DFT results

WTaCO (space group P3m1)
functional: GGA-PBE
formation energy: -0.50 eV per atom